Computed values

C3Ga2Hf5 (P-1), neutral missing hafnium atom (site 3 of 3), 30-atom cell by DFT (PBEsol) → mean radial shift ⟨Δr⟩ of the defect's first neighbours (negative if inward) 0.136 Å, maximum change in position of a host atom 0.497 Å
Al3Pt (Cmcm), neutral missing platinum atom, 32-atom cell by r2SCAN meta-GGA → mean radial shift ⟨Δr⟩ of the defect's first neighbours (negative if inward) -0.088 Å, maximum change in position of a host atom 0.158 Å
Al2C4Ta3Zr3 (P3m1), neutral aluminum antisite on the tantalum site (site 2 of 3), 36-atom cell by r2SCAN meta-GGA → mean radial shift ⟨Δr⟩ of the defect's first neighbours (negative if inward) 0.014 Å, maximum change in position of a host atom 0.055 Å
O6PbSc2Zr (R3), neutral missing zirconium atom, 70-atom cell by HSE06 hybrid DFT → mean radial shift ⟨Δr⟩ of the defect's first neighbours (negative if inward) 0.373 Å, maximum change in position of a host atom 0.564 Å
GePd7 (Fm-3m), neutral missing palladium atom (next to 12 Pd), 32-atom cell by r2SCAN meta-GGA → mean radial shift ⟨Δr⟩ of the defect's first neighbours (negative if inward) -0.041 Å, maximum change in position of a host atom 0.041 Å
AlIn3N4 (Amm2), neutral missing indium atom (site 2 of 2), 32-atom cell by r2SCAN meta-GGA → mean radial shift ⟨Δr⟩ of the defect's first neighbours (negative if inward) 0.155 Å, maximum change in position of a host atom 0.310 Å
Mo2S6W (Cm), neutral missing sulfur atom (site 2 of 4), 36-atom cell by r2SCAN+D3(BJ) → mean radial shift ⟨Δr⟩ of the defect's first neighbours (negative if inward) -0.015 Å, maximum change in position of a host atom 0.093 Å
CaMoO6Sc2 (R3), neutral calcium antisite on the scandium site (site 1 of 2), 40-atom cell by r2SCAN meta-GGA → mean radial shift ⟨Δr⟩ of the defect's first neighbours (negative if inward) 0.161 Å, maximum change in position of a host atom 0.248 Å
Sc4As3Se (Cmmm), neutral As vacancy (site 1 of 2), 32-atom cell by r2SCAN meta-GGA → mean radial shift ⟨Δr⟩ of the defect's first neighbours (negative if inward) 0.056 Å, maximum change in position of a host atom 0.060 Å
C7GeSi8 (F-43m), neutral missing carbon atom (site 2 of 2), 64-atom cell by r2SCAN meta-GGA → mean radial shift ⟨Δr⟩ of the defect's first neighbours (negative if inward) 0.125 Å, maximum change in position of a host atom 0.125 Å
CuGaNSr (P4/nmm), neutral missing strontium atom, 32-atom cell by r2SCAN meta-GGA → mean radial shift ⟨Δr⟩ of the defect's first neighbours (negative if inward) 0.182 Å, maximum change in position of a host atom 0.438 Å
Cu2RhZn5 (C2/m), neutral zinc antisite on the rhodium site, 32-atom cell by r2SCAN meta-GGA → mean radial shift ⟨Δr⟩ of the defect's first neighbours (negative if inward) 0.027 Å, maximum change in position of a host atom 0.041 Å
Ag2AlGaSe4 (I-4), neutral silver antisite on the aluminum site, 32-atom cell by r2SCAN meta-GGA → mean radial shift ⟨Δr⟩ of the defect's first neighbours (negative if inward) 0.163 Å, maximum change in position of a host atom 0.171 Å
AlGa4N4P (Imm2), neutral nitrogen antisite on the phosphorus site, 50-atom cell by r2SCAN meta-GGA → mean radial shift ⟨Δr⟩ of the defect's first neighbours (negative if inward) -0.285 Å, maximum change in position of a host atom 0.288 Å
AlB8Mg3 (P6/mmm), neutral boron antisite on the aluminum site, 48-atom cell by r2SCAN meta-GGA → mean radial shift ⟨Δr⟩ of the defect's first neighbours (negative if inward) -0.005 Å, maximum change in position of a host atom 0.354 Å
Ni2Si3V (R3m), neutral silicon antisite on the nickel site (next to 5 Si and 3 V), 24-atom cell by r2SCAN meta-GGA → mean radial shift ⟨Δr⟩ of the defect's first neighbours (negative if inward) 0.032 Å, maximum change in position of a host atom 0.441 Å